Cu2HgSnS4 [I-42m]; HSE06 + spin-orbit coupling; largest eigenvalue of the hole effective mass tensor 0.80 m_e; valence band DOS mass 0.80 m_e; valence-band effective DOS at 300 K 1.8e+19 per cm³
orthorhombic Rb2LiAlBi2 [Ibam]; HSE06 + spin-orbit coupling; largest eigenvalue of the hole effective mass tensor 8.3 m_e; valence band DOS mass 0.70 m_e; valence-band effective DOS at 300 K 1.5e+19 per cm³